Computed values

Q: What does r2SCAN+rVV10 give for a (001)-oriented surface of tetragonal LaSbOSe2 (space group #129) (Se-terminated, with Sb beneath)?
A: The outer atoms move out from slab middle (Se) is 0.01 Å.

Task: estimate the DFT (r2SCAN) result for a (101)-oriented surface of orthorhombic Sm(SeO3)Cl (space group #62) (O-terminated, with Se beneath).
Answer: outer atoms move out from slab middle (O) -0.14 Å